First-principles data

Crystal	Symmetry	Case	Method	Total spin moment per cell [μ_B]	Maximum local spin moment [μ_B]
tetragonal Cs3GeF7	P4/mbm	Ga_Ge, 1 in every 4 substituted	DFT (PBEsol)	1	0.199